First-principles data

formula  space group  system  functional  remark  result
In₃P₂As  Imm2  -  RPBE  without LO-TO splitting  highest-frequency Γ mode without LO–TO splitting 302 1/cm
ordered W₀.₅Mo₀.₅S₂  Cm  2D slab, 2-layer slab  PBE+D3(BJ)  doubtful  electron affinity 4.13 eV